Computed values

Within r2SCAN+rVV10, a (100) superlattice of anatase TiO2 and SiO2 (2 and 2 cation planes in turn, stress-free, space group P2/m) (remark: not checked against measurements) is found to have an effective co-ordination number of silicon of 5.2, a max. Si displacement from ideal site of 0.64 Å and a max. O displacement from ideal site of 0.59 Å.